Computed values

We ran DFT-r2SCAN on a (100) slab of CuAu-ordered In₀.₅Ga₀.₅P (terminated by InP over GaP, from the bulk band edges) and found that its valence band maximum below the vacuum level is 5.19 eV.